First-principles data

ZnCsI3 (space group C2/m, No. 12) by MACE-MPA-0 (machine-learned potential) => ΔEf -1.17 eV per atom
CoFe3 (space group I4/mmm, No. 139), neutral V_Co defect, supercell size: 32 atoms, chemical potential limit: Fe-rich by r2SCAN+rVV10 => formation energy E_f 2.45 eV
Ni3B (space group I-4) by DFT-PBEsol => frequency of the lowest Γ-point optical mode (negative values denote imaginary frequencies) 57.98 cm⁻¹
LaAgSe2O8 (space group P-3m1) by DFT-r2SCAN => crystal density 4.458 g/cm3, mean nearest-neighbor separation 1.793 angstrom, unit-cell parameter a 5.489 angstrom, unit cell dimension c 7.605 angstrom, mean bond length at the Se site for 4-fold coordination 1.656 angstrom
SiS (space group Cmc2_1, No. 36), 2D sheet, 2 ML by r2SCAN+D3(BJ) => mean nearest-neighbor separation 2.151 angstrom, vertical distance between the top and bottom atoms 10.87 angstrom, mean interlayer d-spacing 6.807 angstrom
TaSe3 (space group P2_1/m, No. 11), Pt_Ta defect (site 2 of 2), on 1 of 8 sublattice sites by rVV10 => electronic DOS in a window of about ±0.4 eV centered on the Fermi energy 0.313 states/eV per atom
rocksalt InN (space group Fm-3m, No. 225), Te_In defect, on 1 of 16 sublattice sites by DFT-HSE06 => computed HOMO-LUMO energy gap ΔEHL 0.000 eV
Pt4TiS4Se6 (space group P3m1, No. 156), neutral Pt_Se defect (site 3 of 6), 45-atom supercell, elemental reference states by HSE06+D3(BJ) (remark: doubtful: it includes the strain energy of another functional's geometry) => formation energy E_f 1.16 eV
MnCoS3 (space group P2_1/m, No. 11), (100) facet, film 11.3 angstroms in thickness by DFT-HSE06 => net spin moment 0.80 μ_B/atom
Cr4NiGaS8 (space group F-43m), neutral S-on-Cr antisite, 28-atom cell, from the pure elements by MACE-MPA-0 (machine-learned potential) => formation energy E_f 3.46 eV
Sc4GaGeC2 (space group P-6m2) by MACE-MPA-0 (machine-learned potential) => mean atomic volume 16.9 A^3/atom
Sn3Mg6Sr2 (space group P-62m, No. 189) by DFT-r2SCAN => electronic DOS in a window of about ±0.4 eV centered on the Fermi energy 0.293 states/eV per atom